(1 1 0)-oriented V2CrCo surface [#123], film thickness 6.1 Å; DFT (r2SCAN) (remark: doubtful); density of states within about 0.2 eV of the Fermi level: 1.009 states/eV per atom; spin polarisation near the Fermi level: -21.81 %; largest spin moment on one atom: 2.550 μB
HoTlS2 [R-3m], (11-20) surface, 4.0 Å film; DFT (r2SCAN) (remark: not the ground state); surface energy: 0.54 J/m²
ScTi2Sb [Cmcm], (110) surface, 7.8 Å film; DFT (r2SCAN); density of states within about 0.2 eV of the Fermi level: 1.129 states/eV per atom
PdIn2 [Fddd], (010) surface, 4.9 Å film; DFT (r2SCAN); density of states within about 0.2 eV of the Fermi level: 0.544 states/eV per atom
Hf6MoAl [C2/m], neutral Hf-on-Al antisite, 32-atom cell; DFT (PBEsol); density of states within about 0.4 eV of the Fermi level: 1.082 states/eV per atom
Ta3Nb5P8 [Amm2], W substituting for Nb (site 3 of 4), 1 in 10; DFT (LDA) (remark: doubtful: it includes the strain energy of another functional's geometry); substitution energy: 0.99 eV
(11-20)-oriented BaTiH4 surface [#166], film thickness 3.4 Å; DFT (r2SCAN); density of states within about 0.2 eV of the Fermi level: 0.633 states/eV per atom
MgCd2Hg2Te5 [Imm2]; PET-OMAD-S (machine-learned potential); volume: 34.2 Å³ per atom